Simulation summary

With r2SCAN, we obtain for the (001) surface of MgHf2S4 [C2/m] (16.4 Å film) an electron work function of 5.12 eV.
With LDA, we obtain for substitutional zinc on the molybdenum site in δ1-molybdenum mononitride (doped with 12.5% zinc) a DOS near E$_F$ (about ±0.4 eV) of 0.438 states/eV per atom.
Calculations on a (100)-oriented surface of Pt$_2$NiCu$_3$ [C2/m] (slab thickness = 3.9 Å) with EAM (force field) yield a surface energy of 2.61 J/m².
With HSE12, we obtain for a (110)-oriented surface of Sc$_5$Ag$_4$Al [P4/mmm] (slab thickness = 7.2 Å) (remark: doubtful: it includes the strain energy of another functional's geometry) a surface energy of 1.33 J/m².
With HSE06, we obtain for substitutional antimony on the selenium site in Mg$_3$CdSe$_4$ [P-43m] (1 in every 16 substituted) an energy of substitution of 3.36 eV.
With HSE06, we obtain for a (11-20)-cut slab of NiCuAl$_3$ (with a thickness of about 8 Å) an electron work function of 4.26 eV.
Calculations on TiHf2TaSe8 [P2/m] with HSE06+D3(BJ) yield a mean atomic volume of 21.9 Å³ per atom.
Calculations on a neutral vacancy on the sodium sublattice (site 1 of 2) in Na$_3$LaCl$_6$ [R-3] (30-atom simulation cell) with PBEsol yield a net spin magnetization integrated over the cell of 1 Bohr magnetons and a maximum site-projected spin moment of 0.145 Bohr magnetons.
Calculations on a (001)-oriented surface of PdAu$_2$Al$_6$ [Immm] (slab thickness = 12.6 Å) with PET-MAD-S 1.6 (machine-learned potential) yield a surface energy of 1.22 J/m².
Calculations on Br substituting for Se in Ag2InGaSe2Te2 [C2] (1 in 8) with r2SCAN yield an a-axis lattice constant of 8.919 Å, a lattice parameter b of 12.03 Å, a unit-cell edge length c of 6.272 Å, a ⟨d⟩ from the doped site to its 4 NNs of 2.946 Å and an atomic volume change ΔΩ/Ω$_0$ of 2.068 %.
With PBEsol, we obtain for a neutral Zr vacancy in HfZrO4 [I41/a] (24-atom cell) (remark: doubtful: the moment doesn't fit the electron count, so bands are partly filled on this k-mesh) a net spin magnetization integrated over the cell of 2.601 Bohr magnetons and a maximum site-projected spin moment of 0.585 Bohr magnetons.
Calculations on a substitutional palladium impurity in bcc elemental iron (doped with 12.5% palladium) with PBEsol+DMFT yield a max. long-lived d moment (PM state) of 2.296 Bohr magnetons and an instantaneous d-shell moment (maximum over sites) of 2.623 Bohr magnetons.